1. bare Cu(110) slab, reaction HfCl4 → HfCl3* + Cl* at a full inhibitor layer of (dimethylamino)trimethylsilane (bound by SiMe3(NMe2) → SiC5H14N* + ½ H2; 1.9 per nm²), lateral cell area: 1.08 nm²: r²SCAN+rVV10 (remark: not checked against measurements; a product has no bond to the surface, and might desorb; the inhibitors move aside, over an unknown barrier) adsorbed-product state energy with respect to the isolated reactants -0.90 eV
2. bare TiN(100), reaction MoO2(acac)2 → C10H13MoO6* + H* (by C-H scission, on the surface's metal atoms; MoO2(acac)2 = bis(acetylacetonato)dioxomolybdenum), 1.78 nm² cell: r²SCAN+rVV10 (remark: this method missed its lab check on barriers; crowded by its periodic images; the adsorbed molecule has a nearly broken bond) activation energy from the adsorbed state 1.20 eV
3. bare W(110) slab, reaction MoCl5 → MoCl4* + Cl* at a full inhibitor layer of acetone (bound by acetone → C3H5O* + ½ H2; 4.7 per nm²), lateral cell area: 1.48 nm²: optB88-vdW//r²SCAN+rVV10 (remark: not checked against measurements; an unconfirmed saddle; the adsorbed precursor is ionized, so this holds only at about one per cell; the inhibitors move aside, over an unknown barrier) activation energy from the adsorbed state 0.53 eV
4. CoSi2(111) (bare, Si-Co-Si termination), reaction [C4H9S]* + Hf(NMe2)4 → NMe2* + [C4H9S]Hf(NMe2)3 (Hf(NMe2)4 = tetrakis(dimethylamido)hafnium) at a full inhibitor layer of butanethiol (bound by BuSH → C4H9S* + H*; 3.6 per nm²), less one molecule per cell,, lateral cell area: 1.10 nm²: r²SCAN+rVV10 reacting Hf-S distance at the transition state 2.71 Å, reacting Hf-N distance at the transition state 3.62 Å, reacting N-Co distance at the transition state 2.48 Å
5. a-SiO2 slab with 4.1 surface OH per nm², MoCl5 adsorbed on a full inhibitor layer of phenol (bound by phenol + OH* → C6H5O* + H2O; 4.1 per nm²), less one molecule per cell,, lateral cell area: 1.45 nm²: optB88-vdW//r²SCAN+rVV10 (remark: not checked against measurements; one patch of a glass that a learned potential made; the slab has a lower form) adsorption energy for molecular (undissociated) adsorption, negative if favorable -0.88 eV
6. monoclinic HfO2(001) after amination to coverages of 3.8 nm⁻² bridging NH2 and 3.8 nm⁻² bridging OH, tricarbonyl(trimethylenemethane)ruthenium adsorbed, lateral cell area: 1.06 nm²: rev-vdW-DF2//r²SCAN+rVV10 (remark: not checked against measurements; a lower, reacted state exists; the slab has a lower form) adsorption energy for molecular (undissociated) adsorption, negative if favorable -0.47 eV
7. Cu2O(100) with 5.6 bridging OH per nm² (a model of copper's native oxide), carrying the product of O-H* + Mo(NMe2)4 → O-Mo(NMe2)3* + HNMe2, H2 adsorbed, 1.43 nm² cell, gas at 10 Pa: transition-state theory on HSE06-D3(BJ)//r²SCAN+rVV10 (remark: not checked against measurements) log10 of the equilibrium fractional coverage by the intact molecule at 250 °C, ignoring reactions -8.3
8. bare Ru(0001) slab, reaction CoCp2 → C10H9Co* + H* (by C-H scission; CoCp2 = bis(cyclopentadienyl)cobalt) at a full inhibitor layer of (dimethylamino)trimethylsilane (bound by SiMe3(NMe2) → SiC5H14N* + ½ H2; 1.9 per nm²), at a gas pressure of 10 Pa, in a 1.57 nm² simulation cell: transition-state theory on rev-vdW-DF2//r²SCAN+rVV10 (remark: not checked against measurements; an unconfirmed saddle; assumes that the H is carried off; its electronic state is in doubt; the inhibitors move aside, over an unknown barrier; with estimated vibrations) log10 of the net rate per site in s⁻¹ at 150 °C, ignoring competing reactions -0.6, log10 of the net rate per site in s⁻¹ at 250 °C, ignoring competing reactions -0.7, log10 of the net rate per site in s⁻¹ at 350 °C, ignoring competing reactions -0.7
9. hydroxylated hexagonal La2O3(0001), with 10.0 OH per nm², reaction Ru(tmm)(CO)3 → RuC7H6O3* (in which the surface's O-H bond parts; Ru(tmm)(CO)3 = tricarbonyl(trimethylenemethane)ruthenium), 1.20 nm² cell: ωB97M-V//r²SCAN+rVV10 (remark: not checked against measurements; the slab has a lower form; the surface has many forms, and lower ones may exist) adsorbed-product state energy with respect to the isolated reactants -0.99 eV
10. bare Mo(110) slab, reaction MoCl5 → MoCl4* + Cl* at a full inhibitor layer of phenylphosphonic acid (bound by PhPO3H2 → PC6H6O3* + ½ H2; 2.0 per nm²), lateral cell area: 1.54 nm²: r²SCAN+rVV10 (remark: not checked against measurements; from a constrained structure, not a true saddle; the adsorbed precursor is ionized, so this holds only at about one per cell; the inhibitors move aside, over an unknown barrier) activation energy from the adsorbed state 1.27 eV